{"formula": "tetragonal O4TiV", "sg": "I-4m2", "case": "+6.75% shear deformation between [110] and [001]", "xc": "DFT-LDA", "N(E) within ~0.2 eV of EF [states/eV per atom]": 0.582, "DOS spin polarization near EF [%]": 86.56, "maximum local spin moment [Bohr magnetons]": 0.831, "energy difference ΔE with respect to the unstrained lattice [meV/atom]": 7.637, "τ [GPa]": 3.382}
{"formula": "CaCu5-type Cu5Sr", "sg": "P6/mmm", "case": "(0001)-plane biaxial strain: +4.5%", "xc": "r2SCAN meta-GGA", "N(E) within ~0.2 eV of EF [states/eV per atom]": 0.401, "energy difference ΔE with respect to the unstrained lattice [meV/atom]": 22.57, "mean biaxial stress (tension positive) [GPa]": 4.960}
{"formula": "tetragonal NiSi2Ti", "sg": "P4/mmm", "xc": "DFT (PBE)", "N(E) within ~0.2 eV of EF [states/eV per atom]": 0.491}
{"formula": "rhombohedral FeMnO6Sb2", "sg": "R3", "case": "uniaxially strained by +2% along [0001]", "xc": "DFT (PBEsol)", "N(E) within ~0.2 eV of EF [states/eV per atom]": 0.329, "DOS spin polarization near EF [%]": -100, "maximum local spin moment [Bohr magnetons]": 3.643, "energy difference ΔE with respect to the unstrained lattice [meV/atom]": 0.965, "uniaxial stress σ (positive in tension) [GPa]": 1.654}